crystal & symmetry & system & functional & result \\
\hline
Ga3AlN4 & Cm & (010) surface, 7.9 Å film & r2SCAN & valence band maximum below the vacuum level 6.0 eV \\
KSbSe2 & P2/c & (001) surface, 6.3 Å film & rev-vdW-DF2 & calculated bandgap energy 1.0 eV \\